Within DFT (r2SCAN), Ca₂CrRe₂O₁₂ (#15) is found to have a bulk modulus of 46 GPa.
Ti₂ReOs (#225) was studied in DFT (PBEsol), where its bulk modulus equals 258 GPa.
Within DFT (r2SCAN), CsZr₄O₄(AsO₄)₃ (#111) is found to have a bulk modulus of 40 GPa.
Within DFT (r2SCAN), Na₅Nd₄Ge₄O₁₆F (#82) is found to have a bulk modulus of 92 GPa.
CoRh₂ (#8) was studied in DFT (r2SCAN), where its bulk modulus equals 242 GPa.
Hf2BeB3 (Pmm2) was studied in DFT (r2SCAN), where its bulk modulus equals 221 GPa.
CsCuO₂ (#63) was studied in r2SCAN+U, where its bulk modulus equals 35 GPa.
Within DFT (r2SCAN), CrZr₆I₁₂ (#148) is found to have a bulk modulus of 14 GPa.